Calculations on Sb_{Sn} in ordered SnTe0.5S1.5 in C2/m (4g site at (0, 0.25, 0), under growth conditions most favorable to the defect) with r2SCAN+rVV10 with HSE06 band edges yield a defect formation energy at mid-gap of 0.49 eV.